formula & space group & functional & computed band gap [eV] \\
\hline
Zr₃SiN & No. 63 & r²SCAN & 0.00 \\